{"formula": "Fe₂CoNi", "sg": "P4/mmm", "xc": "SevenNet-0 (machine-learned potential)", "elastic tensor component C44 [GPa]": 83.17, "VRH Poisson's ratio": 0.383, "longitudinal wave velocity of the polycrystalline aggregate [km/s]": 5.329, "vt (polycrystal) [km/s]": 2.320, "ΘD (elastic) [K]": 346.7}
{"formula": "CeTeF", "sg": "P6₃/mmc", "xc": "SevenNet-l3i5 (machine-learned potential)", "elastic tensor component C44 [GPa]": 32.15, "VRH Poisson's ratio": 0.247, "longitudinal wave velocity of the polycrystalline aggregate [km/s]": 3.645, "vt (polycrystal) [km/s]": 2.114, "ΘD (elastic) [K]": 246.7}
{"formula": "Zr₃Te₂Se", "sg": "R32", "xc": "PET-OMat-S (machine-learned potential)", "elastic tensor component C44 [GPa]": 103.2, "VRH Poisson's ratio": 0.231, "longitudinal wave velocity of the polycrystalline aggregate [km/s]": 5.210, "vt (polycrystal) [km/s]": 3.080, "ΘD (elastic) [K]": 357.4}
{"formula": "Ba₃Mg₂Cu₂As₄", "sg": "P3̄m1", "xc": "SevenNet-l3i5+D3(BJ) (machine-learned potential)", "elastic tensor component C44 [GPa]": 30.94, "VRH Poisson's ratio": 0.270, "longitudinal wave velocity of the polycrystalline aggregate [km/s]": 4.164, "vt (polycrystal) [km/s]": 2.337, "ΘD (elastic) [K]": 263.4}
{"formula": "Ba₂MnSeO₆", "sg": "P4/mmm", "xc": "MACE-MPA-0 (machine-learned potential)", "remark": "not the ground state", "elastic tensor component C44 [GPa]": 74.70, "VRH Poisson's ratio": 0.233, "longitudinal wave velocity of the polycrystalline aggregate [km/s]": 5.697, "vt (polycrystal) [km/s]": 3.362, "ΘD (elastic) [K]": 463.4}
{"formula": "Bi₈Te₃", "sg": "R3̄m", "xc": "SevenNet-0+D3(BJ) (machine-learned potential)", "elastic tensor component C44 [GPa]": 25.82, "VRH Poisson's ratio": 0.354, "longitudinal wave velocity of the polycrystalline aggregate [km/s]": 2.584, "vt (polycrystal) [km/s]": 1.227, "ΘD (elastic) [K]": 126.8}
{"formula": "SO₃", "sg": "R3̄c", "xc": "PET-MAD-S 1.6 (machine-learned potential)", "elastic tensor component C44 [GPa]": 283.4, "VRH Poisson's ratio": 0.101, "longitudinal wave velocity of the polycrystalline aggregate [km/s]": 10.82, "vt (polycrystal) [km/s]": 7.206, "ΘD (elastic) [K]": 1191}
{"formula": "V₂MoSi₂", "sg": "P4/mbm", "case": "in the unit cell of Ta₂MoSi₂", "xc": "PET-OMat-S (machine-learned potential)", "elastic tensor component C44 [GPa]": 69.55, "VRH Poisson's ratio": 0.242, "longitudinal wave velocity of the polycrystalline aggregate [km/s]": 6.004, "vt (polycrystal) [km/s]": 3.502, "ΘD (elastic) [K]": 464.8}
{"formula": "Ga4As3Sb", "sg": "P-4m2", "case": "on the lattice of In4As3Sb", "xc": "GFN1-xTB (tight binding)", "elastic tensor component C44 [GPa]": 22.70, "VRH Poisson's ratio": 0.179, "longitudinal wave velocity of the polycrystalline aggregate [km/s]": 3.391, "vt (polycrystal) [km/s]": 2.120, "ΘD (elastic) [K]": 224.4}
{"formula": "SnRhF₆", "sg": "R3̄", "xc": "SevenNet-l3i5 (machine-learned potential)", "elastic tensor component C44 [GPa]": 40.06, "VRH Poisson's ratio": 0.255, "longitudinal wave velocity of the polycrystalline aggregate [km/s]": 3.732, "vt (polycrystal) [km/s]": 2.139, "ΘD (elastic) [K]": 292.7}
{"formula": "In3P2As", "sg": "P-4m2", "case": "P-4m2 order with 44% unlike pairs", "xc": "PET-OMAD-S (machine-learned potential)", "elastic tensor component C44 [GPa]": 39.37, "VRH Poisson's ratio": 0.294, "Vickers hardness predicted by an empirical model [GPa]": 4.419, "longitudinal wave velocity of the polycrystalline aggregate [km/s]": 4.455, "vt (polycrystal) [km/s]": 2.404, "ΘD (elastic) [K]": 268.6}
{"formula": "BaYBi", "sg": "I4/mmm", "xc": "PET-MAD-S 1.6 (machine-learned potential)", "elastic tensor component C44 [GPa]": 13.68, "VRH Poisson's ratio": 0.286, "longitudinal wave velocity of the polycrystalline aggregate [km/s]": 2.970, "vt (polycrystal) [km/s]": 1.625, "ΘD (elastic) [K]": 161.7}
{"formula": "BaYFe₄P₄", "sg": "P4/mmm", "case": "pressure: 3 GPa", "xc": "MACE-MPA-0 (machine-learned potential)", "elastic tensor component C44 [GPa]": 62.16, "VRH Poisson's ratio": 0.240, "longitudinal wave velocity of the polycrystalline aggregate [km/s]": 5.284, "vt (polycrystal) [km/s]": 3.091, "ΘD (elastic) [K]": 406.4}
{"formula": "Pd₂NiIn₄", "sg": "R3̄m", "xc": "SevenNet-l3i5 (machine-learned potential)", "elastic tensor component C44 [GPa]": 28.84, "VRH Poisson's ratio": 0.426, "longitudinal wave velocity of the polycrystalline aggregate [km/s]": 3.460, "vt (polycrystal) [km/s]": 1.242, "ΘD (elastic) [K]": 152.8}
{"formula": "Ti₃MoCu₂", "sg": "P3̄m1", "xc": "EAM (force field)", "elastic tensor component C44 [GPa]": 33.25, "VRH Poisson's ratio": 0.332, "longitudinal wave velocity of the polycrystalline aggregate [km/s]": 5.118, "vt (polycrystal) [km/s]": 2.567, "ΘD (elastic) [K]": 342.6}
{"formula": "Ti₂Pt₈Zn₃InGa₂", "sg": "I4/mmm", "xc": "PET-OMat-S (machine-learned potential)", "elastic tensor component C44 [GPa]": 39.65, "VRH Poisson's ratio": 0.356, "longitudinal wave velocity of the polycrystalline aggregate [km/s]": 4.134, "vt (polycrystal) [km/s]": 1.954, "ΘD (elastic) [K]": 262.7}